First-principles data

We ran RPBE//rev-vdW-DF2 on MoO(HCl)(NH2)Cl3* on the Mo/N-terminated β-Mo2N(001) surface (remark: the same calculation in rev-vdW-DF2 missed its lab check; some starts fell apart, so it may be short-lived) and found that its formation energy w.r.t. Mo(s) + HCl(g) + NH3(g) + H2O(g) + H2(g) is -2.16 eV.

We ran RPBE//rev-vdW-DF2 on the reaction C2H5* → CH3* + CH2* on Co/Si-terminated CoSi2(110) and found that its forward barrier E_a,fwd, referenced to the adsorbed reactant is 1.52 eV.

When an O atom (bonded to 2 Ga and 1 Zn; 3.94 Å from the defect) at interstitial H (charge +1; as a hydroxyl; nearest metals Ga at 2.4 Å, Ga at 2.4 Å, Ga at 2.6 Å, Zn at 2.7 Å and Zn at 3.1 Å) in amorphous Ga-Zn-O with Ga:Zn = 5:1 is calculated with LAK on r²SCAN geometries (remark: such values missed their lab check; a learned potential made the glass; the sign means little, as η is near 1), the ¹⁷O quadrupole coupling constant (C_Q) is -3.59 MHz.

We ran r²SCAN on Cu substituting for Si at the coincidence interface of B20 CoSi(001) with O-terminated α-quartz SiO2(0001) (substituting for Si 1.3 Å from the interface plane, one solute atom per 1.54 nm², matched at 8:7 surface cells, rotated by 0°, SiO2 strained by 2.9% and 1.8%) (remark: not checked against measurements; an idealized interface, with no sites tried inside the SiO2; the partner has distorted; r2SCAN probably overstates its magnetism; the host has moments that may be an artifact; the interface was relaxed in a higher electronic state) and found that its E_seg vs. substitutional solute in bulk CoSi (E_seg < 0: segregation favored) is -0.58 eV.